| formula | symmetry | system | method | remark | result |
|---|---|---|---|---|---|
| substitutional carbon (C_O) with additional hydrogen near the a-SiO₂/a-InGaZnO₄ heterointerface | - | 6.7 Å into the a-InGaZnO₄ from interface 2 | DFT (r2SCAN) | one site in one model; includes a wider rearrangement of the stack; an unsure charge correction; its depth differs with its charge; the passivant doesn't stay bonded at the defect; a nearby site is lower; a lower state of another sort isn't counted; not checked against measurements | E_b (positive if bound) vs. interstitial H 6.0 Å into amorphous InGaZnO₄, E_F at the valence band maximum of amorphous InGaZnO₄ -0.28 eV; binding energy relative to interstitial H 6.0 Å into amorphous InGaZnO₄, bound positive, midgap Fermi level of amorphous InGaZnO₄ -0.28 eV; binding energy (positive if bound) relative to interstitial H 6.0 Å into the amorphous InGaZnO₄, Fermi level at the CBM of amorphous InGaZnO₄ -0.28 eV |
| indium gallium oxide (amorphous, 2 In per 1 Ga) | - | In atom (bonded to 6 O at 2.13 to 2.34 Å), defect-free, melt-quenched sample 5 | LAK on r²SCAN geometries | such values missed their lab check, which had only other elements; a learned potential made the glass | ¹¹⁵In quadrupole coupling C_Q (eQV_zz/h) 141 MHz |
| a-InGaZnO₄ terminated by OH at an areal density of 6.9 nm⁻² | - | band of the Ga-O stretch of OH bonded to Ga (the higher in wavenumber of 2 such; one mode per cell) at the reacting site before the step O-H* + AlMe3 → O-AlMe2* + CH4, simulation cell of 1.2 nm² | rev-vdW-DF2 | one small patch, and a learned potential made the glass | d_avg of the bonds involved in the stretching mode 1.807 Å |
| pristine (111) facet of Ni | - | ordered monolayer of the thiol C8H18S (R-SH → RS* + ½ H2, R = octyl), molecules packed at 4.81 per nm², 1 to a cell | optB88-vdW on rev-vdW-DF2 geometries | this kind of calculation missed its lab check; such changes were mostly too negative; noisy by about 0.05 eV | work function difference (coated minus uncoated) -1.99 eV |
| free-standing puckered GeS ML with Si at one Ge site | - | - | dielectric-dependent range-separated hybrid r²SCAN | a charge is only barely stable | stable charge state at midgap Fermi level 0.00 e; highest accessible stable charge state q 1 e; q_min (stable charge states) -2 e |
| indium gallium oxide (amorphous, 1 In per 1 Ga) | - | Ga atom (bonded to 4 O at 1.85 to 1.91 Å), defect-free, melt-quenched sample 7 | LAK on r²SCAN geometries | such values missed their lab check; a learned potential made the glass | C_Q (e²qQ/h) of ⁷¹Ga 32.8 MHz |
| pristine rutile SnO₂(110) | - | reaction Sn(tfac)3* + Htfac(g) → Sn(tfac)4* + H* (on O) (tfac = trifluoroacetylacetonate) at a top Sn atom (originally bonded to 5 O), cell area 1.29 nm² | RPBE//r²SCAN+rVV10 | not checked against measurements; a state may be metastable; crowded by its periodic images; sensitive to the slab's thickness | reaction energy of ligand uptake 0.99 eV |
| diamond (C) | - | Be-O pair (Be_C–O_C), charge -1, spin 1/2, about Cs symmetry, nucleus: C with 4 C at 1.49 to 1.55 Å, 1.49 Å from the atom with the most spin | PBEsol on HSE06 geometries | - | isotropic ¹³C hyperfine coupling constant -19.6 MHz; dipolar ¹³C hyperfine coupling constant T (A∥ = a_iso + 2T) 1.15 MHz; N↑ − N↓ in the atom's Voronoi cell 0.003 electrons |
| pristine (0001) facet of Co | - | ordered monolayer of the carboxylic acid C13H10O2 (R-COOH → RCOO* + ½ H2, R = biphenyl-4-yl), molecules packed at 3.81 per nm², 2 to a cell | optB88-vdW on rev-vdW-DF2 geometries | this kind of calculation missed its lab check; such changes were mostly too negative; noisy by about 0.05 eV | work function difference (coated minus uncoated) -1.55 eV |
| cubic BN | - | Co dopant on a B site, total magnetic moment 1 μB for q = +1 and 2 μB for q = 0 | HISS | such barriers missed their lab check, and real ones can be far lower | Marcus barrier for hole capture in charge state 0 0.14 eV |
| gaseous Fe(C5H4Cl)2 (C5H4Cl has SMILES Clc1cc[cH-]c1) | - | from the crystal with space group C2/c, 2 formula units per primitive cell | rev-vdW-DF2 | - | permanent electric dipole moment (μ) 2.54 D; lowest harmonic frequency 23 cm^-1; average Fe-C bond distance 2.030 Å |
| the reaction Ru(EtCp)(dmpd)* → Ru(dmpd)* + (EtCp)* on Ru(10-15) precovered with 1.2 (EtCp) per nm² | - | 1.69 nm² cell, dmpd: 2,4-dimethylpentadienyl | r²SCAN+rVV10//rev-vdW-DF2 | the same calculation in rev-vdW-DF2 missed its lab check on clean surfaces' barriers; the barrier may be far too high, as the path may not begin at the reactant's lowest pose; the saddle is mainly another motion than the bond's breaking | activation energy from the adsorbed reactant 1.19 eV; energy of the activated complex relative to the reactant in the gas phase -3.07 eV |
| (101)-oriented alpha-cristobalite SiO₂ with 4.9 Q3 Si-OH surface sites per nm² | - | band of the O-H stretch of OH bonded to Si (one mode per cell) at the reacting site before the step Mg-O-H* + HfCl4 → Mg-O-HfCl3* + HCl (earlier: MgCp2 binds at O-H and loses Cp as CpH, then H2O replaces the grafted group's Cp with OH, releasing CpH), simulation cell of 1.6 nm² | r²SCAN+rVV10 | other bonds also changed, which the equation doesn't show | d_avg of the bonds involved in the stretching mode 0.964 Å; Cartesian interatomic force constant along the bond 48.9 eV/Å² |
| antipolar orthorhombic (Pbca) Hf0.75Zr0.25O2 with Ge on 6.25% of the cation sites | - | stress-free, one quasi-random Hf23Zr7Ge2O64 cell | DFT (LDA) | not checked against measurements | E − E_Pca2_1 -0.8 meV per formula unit |
| interstitial O near the interface of monoclinic HfO2(001) on amorphous SiO2 | - | 2.1 Å into the monoclinic HfO2 from interface 1, bonded to 1 O at charge +2, bonded to 1 Hf + 2 Si at charge -2 | hybrid DFT (HSE06) | one site in one model; includes a wider rearrangement of the stack; the defect moves or rebonds away from this site; not converged with the cell's size; this method missed its lab check; includes rebonding | offset ΔQ of the potential energy minima in the configuration coordinate diagram, 0/-2 29.5 amu^½ Å |
| diamond-cubic Ge | Fd-3m | vacancy of Ge next to a vacancy of Ge, net spin 1 μB at charge -1 and 2 μB at charge -2 | hybrid DFT (HSE06) | the spin is unsure; a lower electronic state was found; less sure for a partly filled level; depends on the cell's size; such values missed their lab check | relaxation energy in charge state -1, from the equilibrium geometry of charge state -2 0.02 eV; Huang–Rhys S of the final charge state -1 after a vertical transition at the geometry of charge state -2 2.0; 1D effective phonon energy ħΩ, charge -1, -1/-2 CCD 11 meV; relaxation energy in charge state -2, from the equilibrium geometry of charge state -1 0.02 eV; Huang–Rhys S of the final charge state -2 after a vertical transition at the geometry of charge state -1 2.0; 1D effective phonon energy ħΩ, charge -2, -1/-2 CCD 11 meV |
| Ni(iPr-amd)2 adsorbed on Ni/Si-terminated NiSi(111) precovered with 3.9 I per nm² | - | 1.54 nm² cell, iPr-amd: N,N'-diisopropylacetamidinate | rev-vdW-DF2 | - | d_max(C-C) within the adsorbate 1.54 Å; intramolecular Ni–N bond length of the adsorbed species 1.90 Å; longest C-N bond length in the adsorbate 1.46 Å; intramolecular Ni–C bond length of the adsorbed species 2.35 Å |
| added oxygen atom in amorphous W₆₄B₂₀N₁₆ | - | mean of cells, lowest-energy site at occupancy 0.5, equilibrated with ideal spin-triplet O₂ gas | DFT (r2SCAN) | not checked against measurements; a most stable site has a host atom moved to another place, and a lower one may have been missed; a learned potential made the glass | log₁₀(p/bar) of the gas at 25 °C -80.9; log₁₀(p/bar) of the gas at 100 °C -62.7; log₁₀(p/bar) of the gas at 400 °C -30.5 |
| Ru self-diffusion along the coincidence interface of Ru(0001) with N-terminated TiN(111) | - | 16:13 heterointerface supercell, azimuthal angle 13.9°, misfit strain of 0.3% and 0.3% accommodated in TiN | DFT-PBEsol | the same calculation in r2SCAN missed its lab check; an idealized interface | activation energy for diffusion along [21̄1̄0] (including any defect formation energy) 3.53 eV; activation energy for diffusion along [011̄0] (including any defect formation energy) 3.53 eV; activation energy difference relative to bulk diffusion, along the easiest direction -2.04 eV |
| amorphous In-Ga-Zn oxide (In:Ga:Zn = 2:1:2) | - | O atom (bonded to 2 Ga and 1 Zn; to 1 In, 2 Ga and 1 Zn without the defect; 2.90 Å from the defect) at an O vacancy holding two H (charge 0; as two H on metals; the missing O was bonded to 2 In and 1 Zn; nearest metals Zn at 2.0 Å, In at 2.1 Å, Zn at 2.9 Å, In at 3.1 Å and Zn at 3.4 Å) | DFT (r2SCAN) | not checked against measurements; a learned potential made the glass; includes a lasting rearrangement of the glass; with the core hole its sign may differ | initial-state O 1s core-level shift (CLS) from the mean O binding energy in the defect-free film 0.36 eV; initial-state chemical shift of the O 1s XPS binding energy from the same atom's defect-free value -0.18 eV |
| HfZrO₄ | Pc | Ga-H pair (Ga_Hf–Hᵢ), polar orthorhombic phase, Hf and Zr in alternate (001) planes, charge -1, spin 1/2, about C1 symmetry, nucleus: Hf with 7 O at 2.05 to 2.25 Å, 3.39 Å from the atom with the most spin | DD-PBE0 on HSE06 geometries | this charge is never the stable one; the isotropic part lacks core polarization | Hf-177 isotropic HFCC 3.02 MHz; ¹⁷⁷Hf anisotropic hyperfine parameter b (A∥ = a + 2b) 0.42 MHz |
| W_i in amorphous In₂O₃ | - | defect charge +6, ensemble average over cells | DFT (r2SCAN) | not checked against measurements; a learned potential made the glass; a saddle is unconfirmed; a lower path may be missing | effective migration barrier over 10 Å, measured from the lowest site 6.84 eV |
| β-Ga2O3 | C2/m | Cl on O's site next to Li on Ga's site, charge +1, spin 1, on the Ga site with 4 O at a mean 1.84 Å and the O site with 3 Ga at a mean 1.91 Å, about Cs symmetry, nucleus: Cl with 1 Li at 2.24 Å and 2 Ga at 2.35 Å, part of the defect, 3.01 Å from the atom with the most spin | hybrid DFT (HSE06) | the isotropic part lacks core polarization; in a test radical the isotropic part was over 25% off the all-electron value | ³⁵Cl principal hyperfine coupling constant of smallest magnitude 0.62 MHz; ³⁵Cl principal hyperfine coupling constant of intermediate magnitude -0.92 MHz; largest-magnitude principal component of A(³⁵Cl) 5.23 MHz |
| antiferroelectric PbZrO₃ | - | S dopant on an O site, on the 4f site coordinated by 2 Zr at 2.05 Å on average | r²SCAN with HSE06 band edges | a charge may not be stable; a lower state may be missing; a further charge may be stable | q_min (lowest stable charge state) -2 e |
| NiSi2 | Fm-3m | dissolved Cr, rich limits set by the pure elements or spontaneous vacancies, ignoring other compounds | RPBE on r²SCAN geometries | the same calculation in r2SCAN missed its lab check | Q (V_Ni mechanism, equilibrium, Ni-rich, from the most stable site) 6.03 eV; equilibrium activation energy for diffusion by the Ni vacancy mechanism, relative to its most stable site (Si-rich limit) 4.21 eV |
| a-WO₃ | - | reaction W-O + HBr → W-Br + H-O of one molecule with one W-O bond, chosen W–O bond of 1.69 Å (attacked W: 5 O neighbours, leaving O: 1 W neighbours) | r²SCAN on r²SCAN+rVV10 geometries | the same calculation in r2SCAN+rVV10 missed its lab check on reaction energies; a learned potential made the glass; its cells are open ones, with large voids; the search is unsure in glasses with a metal; the attacked bond doesn't fully break | reaction energy relative to the gas-phase molecule and the pristine glass (negative = exothermic) 0.09 eV |
| an O vacancy near the interface of SiO2 on the polar faces of 4H-SiC (model 3) | - | 2.3 Å into the amorphous SiO2 from interface 2, the C face, (000-1), of 4H-SiC against SiO2, at a site bonded to 2 Si | hybrid DFT (HSE06) | one site in one model; one charge is only metastable; this method missed its lab check | thermodynamic transition level ε(+2/0) relative to the 4H-SiC valence band maximum -0.30 eV; depth of the +2/0 charge transition level below the conduction band edge of 4H-SiC 3.44 eV; thermodynamic transition level ε(+2/0) relative to the valence band maximum of amorphous SiO₂ 2.27 eV; trap depth below the conduction band of amorphous SiO₂, +2/0 transition 5.20 eV; thermodynamic transition level ε(+1/0) relative to the 4H-SiC valence band maximum -0.71 eV; depth of the +1/0 charge transition level below the conduction band edge of 4H-SiC 3.84 eV |
| chd adsorbed on Rh(111) precovered with 1.9 (MeCp) per nm² | - | 1.57 nm² cell, chd: 1,3-cyclohexadiene | optB88-vdW//rev-vdW-DF2 | the same calculation in rev-vdW-DF2 missed its lab check on clean surfaces; the clean surface's cell may differ in width | adsorption energy penalty vs. the clean surface (positive = weaker binding) 0.19 eV |
| amorphous Ga-Zn oxide (Ga:Zn = 1:2) | - | Zn atom (bonded to 4 O; to 5 O without the defect; 2.42 Å from the defect) at an O vacancy (charge +2; the missing O was bonded to 1 Ga and 3 Zn; nearest metals Ga at 2.1 Å, Zn at 2.3 Å, Zn at 2.4 Å, Zn at 2.5 Å and Zn at 3.2 Å) | DFT (r2SCAN) | such values missed their lab check; a learned potential made the glass; the sign means little, as η is near 1 | QCC C_Q for Zn-67 -23.7 MHz; EFG asymmetry parameter η 1 |
| Zn diffusion along the coincidence-site-lattice interface between Cu(111) and Ta-terminated WC-structured TaN(0001) | - | 4:3 heterointerface supercell, azimuthal angle 30°, misfit strain of -0.6% and -0.6% accommodated in TaN | RPBE | the same calculation in r2SCAN missed its lab check; an idealized interface; may depend on the cell's width | migration barrier of the Zn_Cu–V_Cu complex in the [1̄01] direction 0.48 eV; migration barrier of the Zn_Cu–V_Cu complex in the [12̄1] direction 0.48 eV |
| bixbyite In2O3 | Ia-3 | Se on O's site, net spin 0 μB at charge +6 and 1 μB at charge +5 | HISS | it has rearranged away from the named sites; one charge is never the lowest (negative U); an unsure charge correction | generalized coordinate change ΔQ, charge states +6/+5 7.78 amu^½ Å; maximum atomic displacement between charge states +6 and +5 1.33 Å |
| gaseous LaCl3(PH3) | - | name: trichloro(phosphine)lanthanum | binary-encounter-Bethe (BEB) theory on G0W0 levels//ωB97X-D3(BJ) | not checked against measurements | total cross section for ionization by electron impact at 12 eV 0.720 Å²; total cross section for ionization by electron impact at 15 eV 4.22 Å²; total cross section for ionization by electron impact at 20 eV 9.42 Å²; total cross section for ionization by electron impact at 30 eV 15.9 Å²; total cross section for ionization by electron impact at 50 eV 20.6 Å²; total cross section for ionization by electron impact at 70 eV 21.1 Å² |